Computed values

An O atom (bonded to 1 In, 2 Ga and 1 Zn; to 1 In, 1 Ga and 1 Zn without the defect; 3.81 Å from the defect) at interstitial H (charge +1; as a hydroxyl; nearest metals Ga at 2.3 Å, Ga at 2.3 Å, Zn at 2.4 Å, Zn at 2.5 Å and In at 2.6 Å) in a-InGaZnO (In:Ga:Zn = 2:2:1) was studied in LAK on r²SCAN geometries (remark: such values missed their lab check; a learned potential made the glass; includes a lasting rearrangement of the glass), where its NQCC C_Q for ¹⁷O equals -3.05 MHz. polar orthorhombic (Pca21) ZrO2 with Ga on 12.5% of the cation sites and compensating vacancies on 3.12% of the O sites ((111) film at +2% biaxial strain, one quasi-random Zr28Ga4O62 cell, single domain, axis 1 the long one and 3 along the polarization as counted from fluorite) was studied in DFT-PBEsol (remark: not checked against measurements; the polar phase is strongly distorted), where its elastic constant C44 equals 55 GPa, its elastic constant C55 equals 35 GPa and its elastic constant C66 equals 51 GPa. Within CCSD(T)//ωB97X-D3(BJ), dissociative electron attachment to gas-phase CHClI2 yielding I⁻ and CHClI (remark: not checked against measurements) is found to have a thermodynamic threshold energy at 0 K of -1.08 eV. The reaction O-H* + O-Si(nPr)Cl2* → (O)2Si(nPr)Cl* + HCl (later ligand exchange; following O-H* + Si(nPr)Cl3 → O-Si(nPr)Cl2* + HCl; the grafted Si is bonded to one O of the surface) on OH-terminated amorphous SiO2 (4.1 OH/nm²) (lateral cell area of 1.45 nm²) was studied in ωB97M-V//r²SCAN+rVV10 with a CCSD(T) cluster correction (remark: r2SCAN+rVV10 missed its lab check on barriers; a higher saddle may lie on the way; one patch of a glass that a learned potential made), where its activation energy equals 1.53 eV and its reverse activation barrier measured from the adsorbed final state equals 1.31 eV. Within harmonic transition-state theory on rev-vdW-DF2, the reaction Mo(N(CH3)2)2* + O* → Mo(CH3NCH2)(N(CH3)2)* + OH* on Mo(110) (remark: this method missed its lab check on barriers) is found to have a log10 of the forward rate coefficient in s⁻¹ per surface site at 200 °C, for unit coverages of the reactants of -2.2, a log10 of the forward rate coefficient in s⁻¹ per surface site at 300 °C, for unit coverages of the reactants of 0.4, a log10 of the forward rate coefficient in s⁻¹ per surface site at 400 °C, for unit coverages of the reactants of 2.2 and a log10 of the reverse reaction rate per site in s⁻¹ at unit coverages and 300 °C of 3.3. Within r²SCAN on HSE06 geometries, a vacancy of Ga in wurtzite GaN (space group P63mc) (charge -1, spin 1, about Cs symmetry, nucleus: N with 3 Ga at 1.92 to 1.93 Å, with the most spin, mean of 2 alike) is found to have a ¹⁴N NQCC of 3.55 MHz and a net unpaired spin inside the atomic Voronoi polyhedron of 0.777 electrons. Within rev-vdW-DF2, the reaction SiClCH3* → SiCH3* + Cl* on Ru/Si-terminated CsCl-type RuSi(110) is found to have a breaking Si-Cl bond distance at the TS of 2.63 angstrom, a transition-state imaginary-mode wavenumber with immobile slab atoms, sign dropped of 55 1/cm, a Bader charge on the adsorbate in the transition state (net) of 0.10 e and a ΔE_ZPE‡ for the forward reaction of -0.02 eV. Within ωB97M-V//PBE0-D3(BJ), the gas-phase reaction SiH2Br2 + H2O → SiHBr2(OH) + H2 is found to have a ΔH(298 K) of reaction of -95.5 kJ mol⁻¹, a ΔG (298 K, 1 bar) of -88 kJ mol⁻¹, a ΔG (500 K, 1 bar) of -84 kJ mol⁻¹ and a ΔG (700 K, 1 bar) of -81 kJ mol⁻¹. Within r²SCAN+rVV10, the etch step HCl(g) → Cl (on 3 W) + H (on 3 W) (HCl breaking its H-Cl bond) on bare WC(0001), ending in W (A = 0.88 nm² per surface cell) (remark: not checked against measurements) is found to have a reaction energy ΔE_r from the isolated reactants to the product of -3.38 eV. Within DLPNO-CCSD(T)/CBS//B3LYP-D4 plus ωB97M-V/SMD solvation, OH⁻ attack on a Si(OH)2F-OSi(OH)3 cluster representing SiO2 with Si–O bond rupture in aqueous medium (1 further explicit water, etchant at 1 mol/L, associative path) (remark: this method missed its lab check; with so few waters the separated reactants lie too high, so the etchant seems too reactive) is found to have a relative Gibbs energy of the pre-reactive complex (25 °C, separated reactants as zero) of -61.8 kJ mol⁻¹, a Gibbs energy of activation for TS1 measured from the separated reactants (Si-O formation and H transfer, 25 °C) of -20.0 kJ mol⁻¹, a G_rel of the intermediate (adduct, 25 °C, separated reactants as reference) of -60.6 kJ mol⁻¹, a Gibbs free energy of TS2 (Si–O bond cleavage) relative to the separated reactants at 25 °C of -22.1 kJ mol⁻¹ and a ΔG_PC relative to isolated reactants (T = 25 °C) of -46.0 kJ mol⁻¹. A Zn atom (bonded to 4 O; 3.51 Å from the defect) at an O vacancy (charge 0; the missing O was bonded to 2 In and 1 Zn; nearest metals In at 1.6 Å, In at 1.9 Å, Zn at 3.4 Å, Zn at 3.4 Å and Zn at 3.5 Å) in amorphous InGaZnO4 of low density (5.53 g/cm³) was studied in DFT-r2SCAN (remark: such values missed their lab check; a learned potential made the glass), where its ⁶⁷Zn C_Q equals -12.2 MHz and its quadrupole asymmetry parameter η equals 0.20. Within r²SCAN+rVV10, wurtzite-structure AlN alloyed with La at 8.33% cation-site occupancy, La atoms filling entire columns along c (zero stress, Al44La4N48 supercell, lowest-energy unconstrained polarization switching path found for 48 formula units) is found to have a volume per cation site (TS) of 22.58 Å^3, a (c/a)_TS of 1.633 and a calculated band gap (at the transition state) of 3.30 eV. Within r²SCAN+rVV10, the reaction Si-O + HF → Si-F + H-O of one molecule with one Si-O bond in carbon-doped oxide (SiCOH) with one CH3 per Si (amorphous Si22C22O33H66 model) (for a single Si–O bond of 1.63 Å chosen as representative, the attacked Si having 3 O and 1 C nearest neighbours and the leaving O having 2 Si subtending 133°, molecule adjacent prior to reaction) (remark: the glass is a bond-switching model) is found to have an internuclear distance r between the attacked silicon and the leaving oxygen of 1.65 angstrom, a Si–F distance (attacked atom to the molecule's F) of 3.37 angstrom, a distance between the attacking molecule's fluorine and the transferring hydrogen of 0.95 angstrom and a distance between the leaving O and the transferred H of 1.69 angstrom. Within optB88-vdW//rev-vdW-DF2, the reaction MoCl* + H* → Mo* + HCl* on Si-terminated hexagonal MoSi2(10-11) (remark: the same calculation in rev-vdW-DF2 missed its lab check; the saddle is mainly another motion than the bond's breaking) is found to have an E_a relative to separately adsorbed reactants of 2.39 eV. The reaction RuO4 → RuO3* + O* at a full inhibitor layer of hexafluoroacetylacetone (enol) (bound by Hhfac → C5HO2F6* + ½ H2; 2.5 per nm²), less one molecule per cell, on Ru(0001) (clean surface) (slab cell with a surface area of 1.57 nm²) was studied in r²SCAN+rVV10 (remark: not checked against measurements; from a constrained structure, not a true saddle; the inhibitors move aside, over an unknown barrier), where its transition-state level, with the zero of energy at the separated reactants equals -4.28 eV, its energy barrier with respect to the adsorbed state equals 0.38 eV and its inhibitor-induced shift in transition-state energy (inhibited minus uninhibited surface, each at its best site) equals 0.98 eV. Within r²SCAN+rVV10, aniline adsorbed on chlorinated rutile TiO2(110), with 2.6 terminal Cl and 2.6 bridging Cl per nm² (molecular adsorbate, areal density 0.87 nm⁻²) is found to have a minimum N-Ti distance between adsorbate N and surface Ti of 2.23 angstrom, a shortest H···Cl hydrogen-bond distance (adsorbate N-H donor) of 2.19 angstrom, a largest change in carbon-nitrogen bond length on adsorption of 0.044 angstrom and a largest change in nitrogen-hydrogen bond length on adsorption of 0.018 angstrom.